Computed values

| crystal | space group | system | theory | remark | harmonic mean of the directional hole effective masses [m0] | expt. |
|---|---|---|---|---|---|---|
| ordered GaP₀.₂₅As₀.₅Sb₀.₂₅ | Pmm2 | - | PBEsol | doubtful: the gap is so narrow that the bands may be inverted | 0.057 | - |
| Ga₂Te₃ | Cc | - | LDA | - | 0.172 | Ga2Te3 (α, cubic, F-43m): hole mass 0.23 m_e |
| O₂Si | C2/c | biaxially strained by -0.8% in the (010) plane | PBEsol | doubtful | 2.703 | - |
| Ba₃O₉SnTi₂ | P4/mmm | - | PBEsol | doubtful | 1.136 | - |